DFT results

1. cubic CoSi (space group P2_13), B20 structure, uniaxial tension along [100]: DFT-r2SCAN (remark: not checked against measurements) critical engineering strain ε_c at peak tensile stress 25 %
2. hexagonal Si2Ti (space group P6_222), C40 phase, under uniaxial tensile stress along [0001]: DFT-PBEsol (remark: not checked against measurements; in r2SCAN an instability sets in before the peak) critical engineering strain ε_c at peak tensile stress 20 %